According to PBE, rhombohedral Pb2SnTiO6 in R3m has a hole conductivity effective mass (directional harmonic mean) of 0.881 mₑ.
According to PBEsol, tetragonal ordered In0.5Al0.5P in P-4m2 (uniaxial strain ε = -1% along [001]) (remark: without LO-TO splitting) has a highest phonon wavenumber at q = 0 (without LO–TO splitting) of 415 cm⁻¹.